Simulation summary

| Compound | Case | Theory | Remark | Electron-impact total ionization cross section (TICS) at 50 eV [Å²] | Electron-impact total ionization cross section (TICS) at 70 eV [Å²] | Electron-impact total ionization cross section (TICS) at 100 eV [Å²] | Electron-impact total ionization cross section (TICS) at 200 eV [Å²] | Electron-impact total ionization cross section (TICS) at 500 eV [Å²] | Electron-impact total ionization cross section (TICS) at 1000 eV [Å²] |
|---|---|---|---|---|---|---|---|---|---|
| gaseous MoCp(CO)2 | name: dicarbonyl(cyclopentadienyl)molybdenum | binary-encounter-Bethe (BEB) theory on G0W0 levels//ωB97X-D3(BJ) | not checked against measurements | 23.5 | 24.8 | 24.2 | 19.4 | 11.5 | 7.03 |
| gaseous InEt(hmds) | name: (bis(trimethylsilyl)amido)(ethyl)indium | binary-encounter-Bethe (BEB) theory on G0W0 levels//ωB97X-D3(BJ) | not checked against measurements | 38.3 | 39.9 | 38.3 | 29.9 | 17.4 | 10.5 |
| gaseous Bi(NH2)2 | name: diamidobismuth | binary-encounter-Bethe (BEB) theory on G0W0 levels//ωB97X-D3(BJ) | not checked against measurements | 10.9 | 11.1 | 10.5 | 8.04 | 4.59 | 2.75 |
| gaseous Rh(C2H4) | name: (ethylene)rhodium | binary-encounter-Bethe (BEB) theory on G0W0 levels//ωB97X-D3(BJ) | not checked against measurements | 14.5 | 15.0 | 14.4 | 11.4 | 6.71 | 4.07 |
| gaseous Fe(CO)4(PMe3) | name: tetracarbonyl(trimethylphosphine)iron | binary-encounter-Bethe (BEB) theory on G0W0 levels//ωB97X-D3(BJ) | not checked against measurements | 26.0 | 28.5 | 28.7 | 24.1 | 14.9 | 9.25 |
| gaseous ZrCpH | name: (cyclopentadienyl)hydridozirconium | binary-encounter-Bethe (BEB) theory on G0W0 levels//ωB97X-D3(BJ) | not checked against measurements | 18.3 | 18.7 | 17.7 | 13.6 | 7.84 | 4.71 |
| gaseous Fe(C4H6)(CO)2 | name: (butadiene)dicarbonyliron | binary-encounter-Bethe (BEB) theory on G0W0 levels//ωB97X-D3(BJ) | not checked against measurements; a ground state's spin is unsure | 18.9 | 20.5 | 20.6 | 17.3 | 10.7 | 6.68 |
| gaseous HfF2(NMe2) | name: (dimethylamido)difluorohafnium | binary-encounter-Bethe (BEB) theory on G0W0 levels//ωB97X-D3(BJ) | not checked against measurements | 13.9 | 15.0 | 14.9 | 12.4 | 7.53 | 4.64 |
| gaseous LaH(NEtMe)2 | name: bis(ethylmethylamido)hydridolanthanum | binary-encounter-Bethe (BEB) theory on G0W0 levels//ωB97X-D3(BJ) | not checked against measurements | 29.7 | 30.8 | 29.6 | 23.0 | 13.3 | 7.99 |
| gaseous HfF2 | name: hafnium difluoride | binary-encounter-Bethe (BEB) theory on G0W0 levels//ωB97X-D3(BJ) | not checked against measurements; the spin-orbit correction may lower a closed shell slightly too much | 6.71 | 7.14 | 7.11 | 5.96 | 3.72 | 2.32 |
| gaseous W(C6H6) | name: (benzene)tungsten | binary-encounter-Bethe (BEB) theory on G0W0 levels//ωB97X-D3(BJ) | not checked against measurements; a ground state's spin is unsure | 21.8 | 22.1 | 21.0 | 16.1 | 9.29 | 5.59 |
| gaseous SnH2(tBu) | name: (tert-butyl)dihydridotin | binary-encounter-Bethe (BEB) theory on G0W0 levels//ωB97X-D3(BJ) | not checked against measurements | 16.8 | 17.2 | 16.3 | 12.4 | 7.02 | 4.20 |
| gaseous Ru(CO)4(NCMe) | name: (acetonitrile)tetracarbonylruthenium | binary-encounter-Bethe (BEB) theory on G0W0 levels//ωB97X-D3(BJ) | not checked against measurements | 23.1 | 25.1 | 25.1 | 20.9 | 12.8 | 7.87 |
| gaseous AsMe2(NEt2) | name: (diethylamino)dimethylarsine | binary-encounter-Bethe (BEB) theory on Hartree-Fock orbitals with an ωB97M-V threshold | not checked against measurements | 21.7 | 22.8 | 22.1 | 17.3 | 10.0 | 6.05 |
| gaseous RhCp(C4H6) | name: (butadiene)(cyclopentadienyl)rhodium | binary-encounter-Bethe (BEB) theory on G0W0 levels//ωB97X-D3(BJ) | not checked against measurements | 29.3 | 30.6 | 29.5 | 23.3 | 13.7 | 8.28 |